[DFT-r2SCAN] Ta3N (C2/m): volume = 15 Å³/atom
[DFT-r2SCAN] Zn20O19 (Pm): density = 5.81 g/cm³, energy above competing phases = 18 meV/atom, cohesive energy = 3.72 eV/atom
[HSE06 + spin-orbit coupling] interface of InAlP (In fraction 0.625) with Zn0.75Mg0.25Se0.875Te0.125, pseudomorphic on In0.25Ga0.75As(110): hole barrier from the first layer into the second = 0.247 eV, computed first layer's gap = 2.17 eV, computed second layer's gap = 2.25 eV
[r2SCAN+rVV10] titanium(10-10) deposited on hexagonal gallium nitride (10-10) (remark: this method failed a lab check: work of separation): work of separation = 3.33 J/m²
[DFT-r2SCAN] Rb3LiGe9 (P4): shear modulus = 6 GPa, Young's modulus = 16 GPa
[r2SCAN+rVV10] HgCdTe2(100) [zincblende (110)] deposited on silver indium selenide (101): work of separation = 0.525 J/m², shortest distance across = 2.70 Å, interface dipole = -0.378 eV
[r2SCAN+rVV10] cesium fluoride (100) deposited on Ba5Nb4O15(0001): work of separation = 0.643 J/m², shortest distance across = 2.59 Å, interface dipole = -0.686 eV
[r2SCAN+rVV10] niobium-germanium(100) deposited on beryllium oxide (10-10): shortest distance across = 2.17 Å, interface dipole = 0.309 eV
[r2SCAN+rVV10 with HSE06 band edges] Pm-3m RbMnF3(100) on F-43m InP(100): valence offset (film less substrate) = -0.849 eV, conduction offset (film less substrate) = 3.25 eV
[r2SCAN+rVV10] 1L-molybdenum trioxide/1L-platinum dioxide: binding energy = 10.2 meV/Å², spacing = 2.62 Å
[r2SCAN+rVV10] indium(110) deposited on boron phosphide (110) (remark: this method failed a lab check: work of separation): work of separation = 1.25 J/m²
[DFT-PBEsol] Tl2Cu2ZrTiTe6(100) surface (C2/m): surface energy = 0.1 J/m2
[r2SCAN+rVV10 with HSE06 band edges] aluminum arsenide (110) grown on silver aluminum telluride (101): valence offset (film less substrate) = -0.0356 eV, conduction offset (film less substrate) = -0.0178 eV
[r2SCAN+rVV10] PtCoO2(0001) deposited on titanium trialuminide (112): work of separation = 6.82 J/m², shortest distance across = 2.52 Å, contact potential = 1.02 eV
[r2SCAN+rVV10] tungsten diboride (0001) deposited on Ta2Ni(101): work of separation = 5.16 J/m², shortest distance across = 2.39 Å, contact potential = 0.445 eV
[r2SCAN+rVV10 with HSE06 band edges] cubic tantalum nitride (100) on a t-ZrO2(001) substrate (remark: this method failed a lab check: a barrier's change between two metals on one substrate): electron barrier = 0.800 eV, hole barrier = 4.89 eV
[r2SCAN+rVV10 with HSE06 band edges] aluminum diboride (0001) on a tin dioxide (100) substrate (remark: this method failed a lab check: a barrier's change between two metals on one substrate): electron barrier = -0.465 eV, hole barrier = 3.32 eV
[r2SCAN+rVV10] sodium bromide (100) deposited on LiRhO2(10-14): work of separation = 0.560 J/m², shortest distance across = 2.72 Å, interface dipole = -0.428 eV
[r2SCAN+rVV10 with HSE06 band edges] iridium(111)/corundum-structured alumina(01−12) interface: electron barrier = 4.56 eV
[r2SCAN+rVV10 with HSE06 band edges] Pnma CaMnO3(010) on Fd-3m Si(100): valence offset (film less substrate) = -1.74 eV, conduction offset (film less substrate) = -0.942 eV
[r2SCAN+rVV10 with HSE06 band edges] cadmium fluoride (111) grown on calcium fluoride (111): valence offset (film less substrate) = 0.291 eV, conduction offset (film less substrate) = -3.98 eV; vs observed: the interface of CaF2 with CdF2: conduction band offset = 2.9 eV (CaF2's edge is the higher, film, on Si(111), XPS)
[r2SCAN+rVV10] Fm-3m ZrN(100) on P4/mmm CoPt(001): work of separation = 2.95 J/m², shortest distance across = 2.38 Å, contact potential = -3.00 eV
[r2SCAN+rVV10] monoclinic molybdenum dioxide (10-1) deposited on HfMo2(110): work of separation = 3.43 J/m², shortest distance across = 2.07 Å, contact potential = 2.20 eV
[r2SCAN+rVV10 with HSE06 band edges] barium sulfide (100) grown on magnesium hydride (100): valence offset (film less substrate) = 0.331 eV, conduction offset (film less substrate) = -1.48 eV